- perovskite BaTiO3 with 2 Ca for Ba and 2 Zr for Ti in 8 formula units, one quasi-random cell, stress-free: PBEsol (remark: not checked against measurements) ΔE vs. 0.75 BaTiO3 (perovskite) + 0.25 CaZrO3 (perovskite) 117.8 meV per formula unit